| crystal | symmetry | case | method | result |
|---|---|---|---|---|
| MoTeO6 | P21/c | - | r²SCAN | bulk modulus 80 GPa |
| CsNa2CaPt6B2 | P6/mmm | face: (0 0 1) | a learned potential, on slabs that it relaxed and DFT didn't | mean surface energy of the equilibrium shape, from slabs that a learned potential relaxed and DFT didn't 0.90 J/m²; share of the equilibrium shape on its main form of face, from slabs that a learned potential relaxed and DFT didn't 39 %; flatness of the equilibrium shape, from slabs that a learned potential relaxed and DFT didn't 2.13; elongation of the equilibrium shape, from slabs that a learned potential relaxed and DFT didn't 1; sphericity of the equilibrium shape, from slabs that a learned potential relaxed and DFT didn't 0.86; share of the equilibrium shape on {001}, from slabs that a learned potential relaxed and DFT didn't 39 % |